DFT results

Compound, Space group, System, Theory, Remark, Result, measured
CsAcSeTe, R3m, -, DFT (PBEsol), -, bulk modulus 28 GPa, -
HfSTe, "P-3m1, no. 164", -, rVV10, -, density of states within about 0.2 eV of the Fermi level 0.313 states/eV per atom, -
Cu3Ag5, "P4/mmm, no. 123", -, hybrid DFT (HSE06), -, formation energy 0.0 eV/atom, -
Ir7Fe, "Fm-3m, no. 225", under 10 GPa pressure, DFT-LDA, not the ground state, largest spin moment on one atom 0.000 μB; spin polarisation near the Fermi level 22.27 %, -
Zn4TaNbN6, Cm, -, PET-OMat-S (machine-learned potential), -, transverse speed of sound in a polycrystal 2.800 km/s; elastic Debye temperature 397.5 K, -
Cu2Sb-type manganese aluminum germanide, -, +2% [001] uniaxial strain, WC, -, net magnetic moment 0.7 μB/atom, "unstrained MnAlGe (Cu2Sb type, P4/nmm): saturation moment per atom 0.567 μB"
In3Se2SF3, "R32, no. 155", -, DFT (PBEsol), -, mean electron effective mass 0.16 m_e, -
Cu2OSe, "I-42d, no. 122", -, PET-OMat-S (machine-learned potential), -, lowest optical phonon at the zone centre (negative if imaginary) 33.05 cm⁻¹, -
AlAuZr, "P63/mmc, no. 194", "uniaxial ε_[11-20] = +3%, ε⊥ = 0", hybrid DFT (HSE06), without LO-TO splitting, highest zone-center phonon frequency 320 cm-1, -
Al4Ga2CuLa, "P4/mmm, no. 123", keeping the LaAuGa2Al4 lattice, hybrid DFT (HSE06), -, density of states within about 0.2 eV of the Fermi level 0.210 states/eV per atom, -
CuNa2SbS4, "I-42m, no. 121", -, DFT (PBEsol), -, shear modulus (Hill average) 5.68 GPa; Young's modulus (Hill average) 16.27 GPa; elastic constant C11 47.40 GPa; elastic constant C12 39.86 GPa; elastic constant C13 29.91 GPa, -
Pt2RhMo3, "P4/mmm, no. 123", -, WC, -, volume 15 Å³/atom, -
Rb2Pd3Se4, Fmmm, -, hybrid DFT (HSE06), -, computed band gap 1.7 eV, -
CuRuHfSi2, "I-4m2, no. 119", (001) plane strained biaxially by +2.25%, HISS, -, lowest optical phonon at the zone centre (negative if imaginary) 112.6 cm⁻¹, -
PtNa2S2, "Immm, no. 71", -, PET-OMAD-S (machine-learned potential), -, volume 20 Å³/atom, -
Cd3ZnSeTe3, "Pmm2, no. 25", -, DFT-LDA, -, hole mass (harmonic mean over directions) 0.135 m_e; shear modulus (Hill average) 17.26 GPa; Young's modulus (Hill average) 46.45 GPa; Poisson's ratio (Hill average) 0.345; longitudinal speed of sound in a polycrystal 3.516 km/s, -
HfTiN2, I41/amd, -, DFT (PBEsol), -, formation energy -1.9 eV/atom, -
Ca4H6BrCl, C2/m, -, DD-RSH-CAM, -, computed smallest direct gap 3.548 eV, -
SnAlRe, "I4mm, no. 107", -, r2SCANh, -, computed smallest direct gap 1.549 eV, -
Sr2CuO3, Immm, -1% uniaxial strain along [001], DFT (r2SCAN), without LO-TO splitting, highest zone-center phonon frequency 513 cm-1, -
Ba4SbI2Cl3, "Cm, no. 8", -, PET-OMat-S (machine-learned potential), -, bulk modulus 13 GPa, -
PoTeSe4, "C2, no. 5", -, optPBE-vdW, -, hole mass (harmonic mean over directions) 0.212 m_e; highest zone-centre vibration of the computed cell 176.7 cm⁻¹; energy of mixing from TeSe2 and PoSe2 in the C2 structure 5.168 meV/atom, -
AgRbSb2S4, "C2, no. 5", -, DFT-LDA, -, computed smallest direct gap 0.972 eV, -
AlGaN2, "R-3m, no. 166", under 8 GPa pressure, DFT (r2SCAN), -, lattice constant a 2.894 Å; lattice constant c 14.18 Å; density 6.040 g/cm³; mean distance to the nearest neighbour 2.032 Å; shortest distance from Al to its first shell of neighbours 2.017 Å; longest distance from Al to its first shell of neighbours 2.017 Å, -